Calculated properties

CdMg3Se3Te3Zn2 (Cm, monoclinic) / TM (remark: doubtful: it includes the strain energy of another functional's geometry) / formation energy -0.76 eV per atom
GaLi3Te4 (I-42m, tetragonal) / MS1 (remark: doubtful: it includes the strain energy of another functional's geometry) / formation energy -0.54 eV per atom
MgNPb2Sb (P4/mmm, tetragonal) / PET-OMat-S (machine-learned potential) / formation energy 0.04 eV per atom
In5Ni (I4/mcm, tetragonal) / MACE-MPA-0 (machine-learned potential) / formation energy -0.01 eV per atom
Ru2NiGa2 (I4mm) / MACE-MPA-0 (machine-learned potential) / formation energy -0.19 eV per atom
ordered Hf0.75Ti0.25Se2 (R-3m, rhombohedral) / BEEF-vdW (remark: doubtful: it includes the strain energy of another functional's geometry) / formation energy -1.24 eV per atom
C22H24Te4 (P-1, triclinic) / r2SCAN+D3(BJ) / formation energy 0.01 eV per atom
Au2Mn (C2/m, monoclinic) / DFT (r2SCAN) / formation energy -0.25 eV per atom